Simulation summary

crystal & symmetry & case & method & remark & diffusion barrier at +2% equibiaxial strain in the (001) plane [eV] \\
\hline
rock-salt tantalum(IV) carbide & Fm-3m, cubic & diffusion of interstitial N, path: the lowest for long-range travel & DFT (PBEsol) & a rival form or path lies close; it may have changed its form; not checked against measurements & 1.278 \\